DFT results

* monoclinic hafnium oxide, substitutional Be on the Hf site (BeHf), charge -1, spin 1/2, about C1 symmetry, nucleus: O with 3 Hf at 2.05 to 2.10 Å, 2.83 Å from the atom with the most spin: HSE06 (remark: this charge is never the stable one) isotropic part of the ¹⁷O hyperfine tensor -3.98 MHz, anisotropic ¹⁷O hyperfine coupling constant b (A∥ = a + 2b) -2.38 MHz, ¹⁷O NQCC 0.87 MHz, electric field gradient asymmetry parameter 0.81, net spin within the atom's Voronoi cell 0.011 electrons, spin-up minus spin-down s occupation in the atom's PAW sphere 0.001 electrons
* hydroxylated rutile-SnO2(110) carrying 4.7 terminal OH nm⁻² and 4.7 bridging OH nm⁻², reaction O-H* + InMe2(dmp) → O-InMe(dmp)* + CH4 (first ligand exchange; dmp = 3-dimethylaminopropyl), slab model with a 1.29 nm² lateral cell: transition-state theory on HSE06-D3(BJ)//r2SCAN+rVV10 (remark: r2SCAN+rVV10 missed its lab check on barriers; a barrierless path may exist; a higher saddle may lie on the way; other bonds change too; sensitive to the slab's thickness) log10 of the rate coefficient in s⁻¹ for crossing the barrier out of the adsorbed state at 100 °C 9.6, log10 of the rate coefficient in s⁻¹ for crossing the barrier out of the adsorbed state at 200 °C 10.2, log10 of the rate coefficient in s⁻¹ for crossing the barrier out of the adsorbed state at 300 °C 10.5, log10 of the rate coefficient in s⁻¹ for crossing the barrier out of the adsorbed state at 400 °C 10.8
* HF-assisted hydrolysis of the Si–N bond in the silicon nitride cluster model Si(OH)3-NH2 in aqueous solution, 3 additional explicit H₂O, etchant at 1 mol L⁻¹, alternative pathway (associative) rather than the lowest found: ωB97M-V/C-PCM//B3LYP-D4 (remark: this method missed its lab check; ωB97M-V's Si-N barriers are far below those from measured etch rates) effective activation Gibbs energy at 25 °C (maximum rise above the lowest preceding minimum, reactants included) 14.2 kJ/mol
* α-SiO2 (cristobalite) (101) functionalized with 4.9 NH2 groups per nm², etch step (*O)2SiF2 + HCl(g) → (*O)SiClF2 + *OH (HCl breaking the Si-O back bond; once the site has reacted with 1 HF), simulation box with 1.63 nm² in-plane area: HSE06-D3(BJ)//r2SCAN+rVV10 (remark: r2SCAN+rVV10 missed its lab check on barriers; the surface is metastable, as it has a lower form) ETS (relative to separated reactants) 0.99 eV, energy barrier for the reverse reaction, starting from an intermediate 0.65 eV
* the reaction COOH* → CO2* + H* on Si-terminated ZrSi2(021) (axes c < a < b): RPBE//rev-vdW-DF2 activation barrier relative to the adsorbed reactant 0.91 eV
* wurtzite gallium nitride, substitutional S on the N site (SN), in the q = +1 charge state: r2SCAN + T-matrix (remark: not checked against measurements; the defect's scattering is probably a little low; a charged defect's resonance can depend on the cell's size) lowest frequency of resonant phonon scattering, identified from phase shifts, sharp or broad 4.0 THz
* anatase titanium dioxide, S in an interstitial position (S_i), in the energetically most favorable arrangement on its migration route: HSE06 (remark: not checked against measurements) relaxation volume in charge state +2 with the Fermi level at the valence band maximum 12.9 Å3, relaxation volume in charge state +2 with the Fermi level at the conduction band minimum 12.5 Å3
* ferrite (iron), Zn substitutional (ZnFe): PBEsol m_loc (solute) 0.0 Bohr magnetons, total magnetization change on defect formation -3.2 Bohr magnetons
* aqueous [Ce(C4H4O6)(OH)(H2O)5], distorted pentagonal bipyramidal, doublet, ligand bound by 1 carboxyl O, protonated at alcohol O ×2; ligand, in any protonation state: L-tartrate: B3LYP-D4/C-PCM with no outer waters highest harmonic vibrational frequency 3866 1/cm
* 4H-SiC in P63mc, F on C's site next to a vacancy of C, on the quasi-cubic site of C and the quasi-cubic site of C, net spin 1 μB at charge 0 and 0 μB at charge -1: DD-r2SCAN mass-weighted lattice relaxation ΔQ between the 0 and -1 charge states 4.92 amu^½ Å, maximum atomic displacement between charge states 0 and -1 0.82 Å
* the reaction Mo((CH3)3CN)2(N(CH3)2)* → Mo((CH3)3CN)2* + N(CH3)2* on Si-terminated Mo5Si3(110): r2SCAN+rVV10//rev-vdW-DF2 (remark: this method puts whole depositions too far uphill) reaction energy relative to isolated adsorbed species, without coadsorbate interactions -1.51 eV
* Ga-Zn-O in the amorphous phase (Ga:Zn at. ratio 1:5), Ga atom (bonded to 4 O; 3.32 Å from the defect) at an O vacancy holding one H (charge -1; as H on metal; the missing O was bonded to 2 Ga and 1 Zn; nearest metals Ga at 1.6 Å, Zn at 2.0 Å, Ga at 2.9 Å, Zn at 3.0 Å and Zn at 3.3 Å): HSE06 on r2SCAN geometries (remark: such values missed their lab check; a learned potential made the glass; metals trap two of the electrons, and in HSE06 such forms are almost never as stable as charge +1) ⁷¹Ga quadrupolar coupling constant C_Q -19.7 MHz
* diamond cubic Si in Fd-3m, Au on Si's site next to S on Si's site, charge +1, spin 1, about C3v symmetry, nucleus: Si with 4 Si at 2.35 to 2.36 Å, 7.7 Å from the atom with the most spin, mean of 6 alike: HSE06 (remark: the ground state is unsure; the isotropic part lacks core polarization) ²⁹Si Fermi contact term -3.51 MHz, axial component b of the ²⁹Si hyperfine tensor (A∥ = a + 2b) -1.04 MHz
* stibnite antimony trisulfide in Pnma, No. 62, substitutional C on the Sb site (CSb), Wyckoff position 4c, coordinated by 5 S at an average distance of 2.70 Å: r2SCAN+rVV10 nearest-neighbour distance dNN of C (neighbour: S), charge +1 1.71 Å, off-center distance of the C dopant, charge state +1 1.34 Å, nearest-neighbour distance dNN of C (neighbour: S), charge 0 1.73 Å, off-center distance of the C dopant, charge state 0 1.26 Å, nearest-neighbour distance dNN of C (neighbour: S), charge -1 1.73 Å, off-center distance of the C dopant, charge state -1 1.14 Å
* CH2N(ads) → HCN(ads) + H(ads) on CoSi2(110) with mixed Co/Si termination: optB88-vdW//rev-vdW-DF2 (remark: not checked against measurements) reaction energy relative to isolated adsorbed species, without coadsorbate interactions 0.50 eV
* bare rutile GeO2(110), ordered monolayer of the amine C10H6F17N (R-NH2 → RNH2*, R = 1H,1H,2H,2H-perfluorodecyl), areal density 2.8 nm⁻², 1-molecule supercell: rev-vdW-DF2 (remark: this kind of calculation missed its lab check; sensitive to the slab's thickness; such changes were mostly too negative) work function change upon coating (vacuum level shift, no band bending) -1.38 eV
* rock-salt magnesium oxide, substitutional Zr on the Mg site (ZrMg), charge +1, spin 1/2, about D4h symmetry, nucleus: O with 6 Mg at 2.07 to 2.11 Å, 4.71 Å from the atom with the most spin, mean of 8 alike: DD-PBE0 on HSE06 geometries isotropic part of the ¹⁷O hyperfine tensor -0.97 MHz, anisotropic ¹⁷O hyperfine coupling constant b (A∥ = a + 2b) -0.20 MHz, ¹⁷O NQCC 0.16 MHz, net spin within the atom's Voronoi cell 0.001 electrons
* a free-standing (0001) film of 6 cation layers cut from wurtzite (P63mc) ZnO, 2×2 cell, with 4 × (Cl⁻ added on the positive face and H⁺ added on the negative face) per 36 Å² cell: r2SCAN+rVV10 (remark: not checked against measurements) d_1,2 (cation layers numbered from the P+ surface) 2.632 Å, d_2,3 (cation layers numbered from the P+ surface) 2.606 Å, d_3,4 (cation layers numbered from the P+ surface) 2.607 Å, d_4,5 (cation layers numbered from the P+ surface) 2.609 Å, d_5,6 (cation layers numbered from the P+ surface) 2.602 Å
* clean monoclinic ZrO2(-111), ordered monolayer of the phosphonic acid C6H2F5O3P (R-PO(OH)2 → RPO3H* + H*, R = pentafluorophenyl, H* on a surface anion): r2SCAN+rVV10 on rev-vdW-DF2 geometries (remark: not checked against measurements; a small difference, which magnifies errors; at one density or more, protons moved, so the layer isn't quite the equation's product) differential reaction energy per molecule from 2.25 to 3.38 molecules/nm² (negative = favorable) -3.0 eV
* In-Zn-O in the amorphous phase (In:Zn at. ratio 2:1), In atom (bonded to 6 O at 2.12 to 2.28 Å), defect-free, melt-quenched sample 7: r2SCAN with semicore states (remark: such values missed their lab check, which had only other elements; a learned potential made the glass) C_Q(¹¹⁵In) -180 MHz
* fluorite calcium fluoride, F–F defect pair (F_i–F_i), energetically preferred configuration in each charge state: r²SCAN (remark: the spin is unsure; not checked against measurements) (+1/0) defect level above the top of the valence band 0.09 eV, pressure derivative of the (+1/0) level position above the valence-band maximum -19 meV/GPa, pressure coefficient of EC − ε(+1/0) 86 meV/GPa
* one Ir atom on free-standing monolayer h-BN with a four-atom hole (one N and its three neighbours) whose 6 rim atoms each carry one H: HSE06+rVV10 on r2SCAN+rVV10 geometries (remark: not checked against measurements) energy barrier for passing through the monolayer from the landing site 0.46 eV
* polar orthorhombic HfO2 (space group 29) with cation-site Al at 12.5% and compensating O vacancies on 3.12% of the O sublattice, (001) film, -2% biaxial strain, Hf28Al4O62 SQS cell, homogeneous polarization switching with polar and spacer layers interchanged: r2SCAN+rVV10 (remark: a more distorted form of the stress-free polar phase is lower) average displacement of the anions with respect to the cations 0.356 Å, path-averaged Z* per anion -2.02 e
* the reactant complex of the gas-phase abstraction MoH2(EtCp)2 + OH → MoH(EtCp)2 + H2O, doublet: ωB97X-D3(BJ) relative entropy at 298 K and 1 bar (vs. separated reactants) -136.9 J/(mol K), r(Mo–O) for the extra bond linking the two reactants 2.01 Å, Mayer bond order of the additional Mo–O bond between the two reactants 0.92, sum of Hirshfeld charges on the atoms of the first reactant 0.25 e, spin density summed over the first reactant's atoms 0.99